Computed values

* ordered Mg₀.₈₇₅Zn₀.₁₂₅ in P-6m2: r²SCAN (remark: doubtful) D(E) averaged from about 0.4 eV below to about 0.4 eV above E_F 0.316 states/eV per atom
* NbW₂S₆ in Cm: vdW-DF (remark: doubtful) D(E) averaged from about 0.4 eV below to about 0.4 eV above E_F 0.317 states/eV per atom
* Li₂CdPb in Fm-3m, Hg_Cd defect, substitution level 1/8: r²SCAN (remark: doubtful) D(E) averaged from about 0.4 eV below to about 0.4 eV above E_F 0.270 states/eV per atom
* ZrTi2N3 in P-3m1: r²SCAN D(E) averaged from about 0.4 eV below to about 0.4 eV above E_F 0.379 states/eV per atom
* La2Al3In in Pmm2, Hg substituting for Al (next to 3 Al), 1 in 12: PBE+D3(BJ) D(E) averaged from about 0.4 eV below to about 0.4 eV above E_F 0.588 states/eV per atom
* TaWS₂Se₂ in P3m1, Nb_Ta defect, substitution level 1/4: PBE+D3(BJ) D(E) averaged from about 0.4 eV below to about 0.4 eV above E_F 0.356 states/eV per atom
* NiAs-type CrSb in P63/mmc, (11-20) surface, 4.0 Å film: PBE D(E) averaged from about 0.4 eV below to about 0.4 eV above E_F 0.511 states/eV per atom, spin polarization near E_F 65.49 %, maximum local spin moment 3.159 μB
* face-centered cubic Tc: WC D(E) averaged from about 0.4 eV below to about 0.4 eV above E_F 1.082 states/eV per atom
* ordered NbW₀.₅Mo₀.₅S₄ in Pmm2: LDA D(E) averaged from about 0.4 eV below to about 0.4 eV above E_F 0.516 states/eV per atom
* Ta₄WC₅ in R-3m, O_C defect (site 2 of 3), substitution level 1/20: PBE D(E) averaged from about 0.4 eV below to about 0.4 eV above E_F 0.351 states/eV per atom
* Ca₃Hg₃AsP₂ in P-62m: PBE D(E) averaged from about 0.4 eV below to about 0.4 eV above E_F 0.395 states/eV per atom
* ordered Hf₀.₅Ti₀.₅GeSi in F222, W_Hf defect, 25% W doping: PBE D(E) averaged from about 0.4 eV below to about 0.4 eV above E_F 0.320 states/eV per atom